Crystal  Space group  System  Functional  Remark  Result
diamond cubic Si  Fd-3m  Se on Si's site next to a vacancy of Si, charge +1, spin 1/2, about Cs symmetry, nucleus: Si with 4 Si at 2.35 to 2.36 Å, 3.83 Å from the atom with the most spin, mean of 2 alike  PBEsol on HSE06 geometries  the isotropic part lacks core polarization  isotropic HFCC of ²⁹Si -24.1 MHz; anisotropic HF interaction constant b for ²⁹Si (defined by A∥ = a + 2b) -4.22 MHz
vacant O site near the boundary between non-crystalline HfO2 and non-crystalline InGa3Zn2O8  -  at a depth of 5.0 Å in amorphous InGa3Zn2O8 from interface 1, with 2 Ga and 1 Zn nearest neighbors  TASK  one site in one model; shallow levels aren't counted; includes a wider rearrangement of the stack; a lower structure may be missing  stable charge state across the a-InGa3Zn2O8 band gap 2 e
α-aluminum(III) oxide  R-3c, #167  C substituting for Al neighboring Si substituting for Al (C_Al–Si_Al), charge state +2, C3 symmetry  HSE06 at r²SCAN's lattice  -  average C–O bond length (3 bonds of the defect C, 80-site supercell, single k-point) 1.293 Å; average Si–O bond length (3 bonds of the defect Si, 80-site supercell, single k-point) 1.772 Å
freestanding (100)-oriented Hf0.5Zr0.5O2 thin film 6 cation layers thick, cut from the ferroelectric orthorhombic Pca2_1 phase  -  polar c axis, layer-by-layer Hf/Zr ordering, 3 adsorbed H2O per face per 26 Å² surface unit cell  one-shot HSE06 on r²SCAN+rVV10 orbitals and geometries  not checked against measurements  relative energy (references: bulk monoclinic P21/c and free H2O, 0 K) -15.3 meV per cation; bulk energy of the parent phase with respect to monoclinic P21/c bulk 66.1 meV per cation
amorphous InGaZnO_x (In/Ga/Zn molar ratio 2/1/3)  -  In atom (bonded to 5 O; to 6 O without the defect; 3.70 Å from the defect) at interstitial H (charge -1; as H on metal; nearest metals Ga at 1.6 Å, Ga at 2.0 Å, Zn at 2.6 Å, Zn at 3.1 Å and In at 3.3 Å)  r²SCAN  such values missed their lab check, which had only other elements; a learned potential made the glass; usually not the lowest form at this charge  C_Q(¹¹⁵In) 262 MHz; asymmetry parameter of the nuclear quadrupole interaction 0.53
oxidation of the Si–Si bond in the silicon cluster model Si(SiH3)2(OH)-SiH3 by ClO⁻ in aqueous solution  -  1 M etchant, +3 explicit H2O, multi-step oxidation  PBE0-D3(BJ)/SMD//B3LYP-D4  this method missed its lab check; the change with temperature is unreliable  base-10 logarithm of the per-bond Eyring rate in s⁻¹ at 80 °C and an etchant concentration of 1 mol L⁻¹ 5.1
bare (100) face of TiN  -  bis(ethylcyclopentadienyl)ruthenium adsorbed on a full inhibitor layer of thiophene (bound by thiophene → C4H3S* + ½ H2; 3.9 per nm²), 1.78 nm² surface unit cell  r²SCAN+rVV10  not checked against measurements  E_ads of the molecule (negative = bound) -0.88 eV
InGaZnO4 (amorphous, low density, 4.75 g/cm³)  -  O atom (neighbours Zn at 1.90 Å (which has 4 O), In at 2.07 Å (4 O), In at 2.08 Å (5 O); 2.93 Å from the defect) at interstitial H (charge -1; as H on metal; nearest metals In at 1.8 Å, Ga at 3.0 Å, Ga at 3.0 Å, In at 3.0 Å and Zn at 3.1 Å)  LAK on r²SCAN geometries  such values missed their lab check; a learned potential made the glass; usually not the lowest form at this charge  C_Q (e²qQ/h) of ¹⁷O 3.42 MHz; asymmetry parameter of the nuclear quadrupole interaction 0.56
Si3Ge (P-4m2) with Sb on 2.08% of the Ge sites (2.5×10²⁰ cm⁻³)  -  ordered alloy, periodic array of neutral dopants, at the undoped r2SCAN lattice, no spin-orbit coupling  r²SCAN  the same calculation in HSE06 missed its lab check  calculated shift in band-gap energy when the undoped host is given as many electrons, balanced by a uniform positive background charge 0.000 eV
zinc-blende GaAs  F-43m  Hf on Ga's site, charge +1, no free-carrier scattering, 1e20 defects/cm³, 300 K, relaxation-time approximation  HSE06 (partly with r²SCAN force constants) + T-matrix and Boltzmann transport  the same calculation in r2SCAN missed its lab check on dopants that give free carriers; the defect's scattering is probably a little low; from a small supercell, whose images affect the defect strongly  phonon frequency at 50% thermal conductivity accumulation 1.5 THz; phonon mean-free-path threshold below which 50% of heat conduction occurs 110 nm
Ru(0001), with a quarter layer of O in hcp hollows (2×2)  -  etch step *Ru + *OH + HF(g) → *Ru-F + H2O(g) (HF turning OH into H2O; once the site has reacted with 1 HF), surface unit cell of 1.01 nm²  rev-vdW-DF2//r²SCAN+rVV10  not checked against measurements; a better way to the gas may need less; no saddle was found; the barrier from the intact adsorbed state is unknown  maximum energy climb along the path through desorption, from any state to a later one 1.37 eV
gaseous IrF6⁺  -  triplet, cation of: iridium hexafluoride  B2GP-PLYP-D3(BJ)//ωB97X-D3(BJ)  the singlet is spin-contaminated, so the true gap is probably about twice this  electronic energy of the singlet state with respect to the triplet state 0.24 eV